Computed values

crystal	case	method	remark	result
180° DW on (11-20) in wurtzite-type Ga0.875Sc0.125N	armchair inversion domain wall, one random 240-site supercell	HSE06 on r²SCAN+rVV10 geometries	not checked against measurements	domain-wall energy 307 mJ/m²; mean domain-wall motion barrier (rigid planar wall, one step) 275 mJ/m²
180° DW on (21-30) in wurtzite-type GaN	IDB* model, kink interval 2½ cells, step mechanism: kink motion, biaxial strain (in the plane perpendicular to the polarization axis): +4%	r²SCAN+rVV10	not checked against measurements	domain-wall energy 303.1 mJ/m²; barrier to domain-wall propagation by one step, whole wall moving together 157.6 mJ/m²; lattice depinning field of the domain wall moving as a whole, 0 K 21 MV/cm; change in polarization across the domain wall 240.5 μC/cm2
180° domain wall on (100) in polar orthorhombic (Pca21) ZrO2	with the tetragonal pattern reversed and the polar layers in register, at +2% biaxial strain across the polar axis	LDA on r²SCAN+rVV10 geometries	not checked against measurements	domain-wall energy 272.2 mJ/m²; domain-wall propagation barrier for one step of the whole wall, O crossing the cation plane 22.6 mJ/m²
the 180° domain wall on (11-20) in wurtzite Al0.917Gd0.083N	the armchair inversion boundary, one random arrangement of 240 sites	r²SCAN+rVV10	not checked against measurements	domain-wall energy 247 mJ/m²; mean domain-wall motion barrier (rigid planar wall, one step) 277 mJ/m²
the 180° domain wall on (10-10) in wurtzite BN	the zigzag inversion boundary IDB*, at -2% biaxial strain across the polar axis	r²SCAN+rVV10	not checked against measurements	domain-wall energy 908.7 mJ/m²; change in polarization across the domain wall 440.2 μC/cm2
180-degree domain wall on (11-20) in R3c-phase LiNb0.250Ta0.750O3	the Y wall, one random arrangement of 220 sites	r²SCAN+rVV10	not checked against measurements	domain-wall energy 105 mJ/m²; mean domain-wall motion barrier (rigid planar wall, one step) 29 mJ/m²
180° DW on (21-30) in wurtzite-type ZnO	IDB* model, kink interval 2½ cells, step mechanism: kink motion, biaxial strain (in the plane perpendicular to the polarization axis): +3%	HSE06 on r²SCAN+rVV10 geometries	not checked against measurements	domain-wall energy 135.9 mJ/m²; barrier to domain-wall propagation by one step, whole wall moving together 56.9 mJ/m²
180° domain wall on (100) in polar orthorhombic (Pca21) Hf0.5Zr0.5O2	with the tetragonal pattern kept and the polar layers shifted by half a cell, cations ordered in planes that alternate along a	HSE06 on r²SCAN+rVV10 geometries	not checked against measurements	domain-wall energy 352 mJ/m²
90° (011) domain wall with head-to-tail polarization in ferroelectric Pca2_1 HfO2	a twin that exchanges b and c, by the operation (a,c,-b)	r²SCAN	not checked against measurements	domain-wall energy 616.3 mJ/m²; energy barrier for collective wall migration by one step (O remains in its cation tetrahedron) 134.8 mJ/m²; ΔP across the wall (O staying in its cation tetrahedron) 73.9 μC/cm2
180° domain wall on (010) in polar orthorhombic (Pca21) Hf0.750Ti0.250O2	tetragonal distortion pattern reversed across the wall, polar layers aligned, Pbca-like at the wall, single random configuration of 168 sites	HSE06 on r²SCAN+rVV10 geometries	not checked against measurements	domain-wall energy 29 mJ/m²; mean barrier for the wall to move one step, held flat (with oxygen crossing the cation plane) 272 mJ/m²
180° ferroelectric domain wall on (100) in tetragonal Pb0.833Sr0.167TiO3	single random configuration of 180 sites	LDA on r²SCAN+rVV10 geometries	not checked against measurements	domain-wall energy 149 mJ/m²
180° DW on (10-10) in wurtzite-type AlP	zigzag IDB*, +3% biaxial strain in the c-plane	GGA-PBEsol	not checked against measurements	domain-wall energy 155.4 mJ/m²; barrier to domain-wall propagation by one step, whole wall moving together 349.0 mJ/m²; change in polarization across the domain wall 172.6 μC/cm2
180° domain wall on (010) in polar orthorhombic (Pca21) Hf0.875Zr0.125O2	wall type with unswitched tetragonal distortion and zero relative shift of the polar layers, one random distribution of the cations, 216 sites in the model	LDA on r²SCAN+rVV10 geometries	not checked against measurements	domain-wall energy 431 mJ/m²; mean barrier for the wall to move one step, held flat (with oxygen staying in its cation tetrahedron) 52 mJ/m²
180° DW on (10-10) in wurtzite-type Al0.667Mg0.167Hf0.167N	IDB* boundary (zigzag), random-alloy model with 216 sites, one configuration only	HSE06 on r²SCAN+rVV10 geometries	not checked against measurements	domain-wall energy 168 mJ/m²; mean domain-wall motion barrier (rigid planar wall, one step) 308 mJ/m²
the 180° domain wall on (31-40) in wurtzite AlN	an IDB* with a kink every 3½ cells, whose step moves those kinks, at +1% biaxial strain across the polar axis	r²SCAN+rVV10	not checked against measurements	domain-wall energy 271.6 mJ/m²; barrier to domain-wall propagation by one step, whole wall moving together 132.8 mJ/m²; lattice depinning field of the domain wall moving as a whole, 0 K 25 MV/cm; change in polarization across the domain wall 260.3 μC/cm2
180° DW on (11-20) in wurtzite-type BeO	armchair inversion domain boundary	r²SCAN+rVV10	not checked against measurements	domain-wall energy 262.6 mJ/m²; barrier to domain-wall propagation by one step, whole wall moving together 297.9 mJ/m²; lattice depinning field of the domain wall moving as a whole, 0 K 33 MV/cm; change in polarization across the domain wall 248.6 μC/cm2
180° domain wall on (010) in polar orthorhombic (Pca21) Hf0.75Zr0.25O2	with the tetragonal pattern reversed and the polar layers in register, which is locally Pbca, cations ordered with one Zr in each 12-atom cell	r²SCAN+rVV10	not checked against measurements	domain-wall energy -34.4 mJ/m²; domain-wall propagation barrier for one step of the whole wall, O crossing the cation plane 238.8 mJ/m²; field that removes the barrier for the whole wall to move at 0 K (with oxygen crossing the cation plane) 13 MV/cm; ΔP across the wall, with O crossing the cation plane 135.1 μC/cm2; expansion normal to the domain wall -3 pm
180° DW on (21-30) in wurtzite-type Zn0.917Mg0.083O	array of kinks spaced 2.5 cells apart on an IDB*, wall moves as the kinks move, one random distribution of the atoms over 216 sites	LDA on r²SCAN+rVV10 geometries	not checked against measurements	domain-wall energy 208 mJ/m²
180° ferroelectric domain wall on (110) in tetragonal BaTiO3	ε_11 = ε_22 = -2%, P ∥ x_3	r²SCAN+rVV10	not checked against measurements	domain-wall energy 25.6 mJ/m²; barrier to domain-wall propagation by one step, whole wall moving together 66.7 mJ/m²; lattice depinning field of the domain wall moving as a whole, 0 K 5.4 MV/cm; change in polarization across the domain wall 92.3 μC/cm2; expansion normal to the domain wall 0 pm; largest Bloch-like polar displacement in the wall 0.000 Å
180° DW on (11-20) in wurtzite-type Al0.250Ga0.750N	armchair inversion domain wall, one random 240-site supercell	PBEsol on r²SCAN+rVV10 geometries	not checked against measurements	domain-wall energy 354 mJ/m²; mean domain-wall motion barrier (rigid planar wall, one step) 317 mJ/m²
180° DW on (11-20) in wurtzite-type Al0.833Sc0.083B0.083N	armchair inversion domain wall, one random 240-site supercell	LDA on r²SCAN+rVV10 geometries	not checked against measurements	domain-wall energy 262 mJ/m²; mean domain-wall motion barrier (rigid planar wall, one step) 222 mJ/m²
180° DW on (10-10) in wurtzite-type Al0.750Ga0.250N	IDB* boundary (zigzag), random-alloy model with 216 sites, one configuration only	PBEsol on r²SCAN+rVV10 geometries	not checked against measurements	domain-wall energy 273 mJ/m²; mean domain-wall motion barrier (rigid planar wall, one step) 519 mJ/m²
the 180° domain wall on (21-30) in wurtzite Ga0.935Sc0.065N	an IDB* with a kink every 2½ cells, whose step moves those kinks, one random arrangement of 216 sites	LDA on r²SCAN+rVV10 geometries	not checked against measurements	domain-wall energy 339 mJ/m²
180° domain wall on (010) in polar orthorhombic (Pca21) Hf0.875Zr0.125O2	tetragonal distortion pattern reversed across the wall, polar layers aligned, Pbca-like at the wall, single random configuration of 168 sites	r²SCAN on r²SCAN+rVV10 geometries	not checked against measurements	domain-wall energy -26 mJ/m²; mean barrier for the wall to move one step, held flat (with oxygen crossing the cation plane) 260 mJ/m²
the 180° domain wall on (100) in tetragonal PbTi0.500Hf0.500O3	one random arrangement of 180 sites	LDA on r²SCAN+rVV10 geometries	not checked against measurements	domain-wall energy 85 mJ/m²
180° DW on (21-30) in wurtzite-type CdS	IDB* model, kink interval 2½ cells, step mechanism: kink motion, biaxial strain (in the plane perpendicular to the polarization axis): +3%	LDA on r²SCAN+rVV10 geometries	not checked against measurements	domain-wall energy 108.4 mJ/m²; barrier to domain-wall propagation by one step, whole wall moving together 52.0 mJ/m²
the 180° domain wall on (10-10) in wurtzite InN	the zigzag inversion boundary IDB*, at -2% biaxial strain across the polar axis	r²SCAN+rVV10	not checked against measurements; one structure has almost no gap	domain-wall energy 252.4 mJ/m²; barrier to domain-wall propagation by one step, whole wall moving together 458.4 mJ/m²
180° DW on (11-20) in wurtzite-type Al0.500Ga0.500N	armchair inversion domain wall, one random 240-site supercell	r²SCAN+rVV10	not checked against measurements	domain-wall energy 355 mJ/m²; mean domain-wall motion barrier (rigid planar wall, one step) 330 mJ/m²
180° DW on (21-30) in wurtzite-type Zn0.500Mg0.500O	array of kinks spaced 2.5 cells apart on an IDB*, wall moves as the kinks move, one random distribution of the atoms over 216 sites	LDA on r²SCAN+rVV10 geometries	not checked against measurements	domain-wall energy 191 mJ/m²
180° DW on (21-30) in wurtzite-type Ga0.630Sc0.370N	array of kinks spaced 2.5 cells apart on an IDB*, wall moves as the kinks move, one random distribution of the atoms over 216 sites	r²SCAN+rVV10	not checked against measurements	domain-wall energy 232 mJ/m²
180° DW on (21-30) in wurtzite-type LiI	IDB* model, kink interval 2½ cells, step mechanism: kink motion, biaxial strain (in the plane perpendicular to the polarization axis): -3%	GGA-PBEsol	not checked against measurements	domain-wall energy 35.3 mJ/m²; barrier to domain-wall propagation by one step, whole wall moving together 27.1 mJ/m²; change in polarization across the domain wall 49.8 μC/cm2
the 180° domain wall on (010) in polar orthorhombic (Pca21) Zr0.875Ce0.125O2	with the tetragonal pattern reversed and the polar layers in register, which is locally Pbca, one random arrangement of 168 sites	PBEsol on r²SCAN+rVV10 geometries	not checked against measurements	domain-wall energy -17 mJ/m²; mean barrier for the wall to move one step, held flat (with oxygen crossing the cation plane) 235 mJ/m²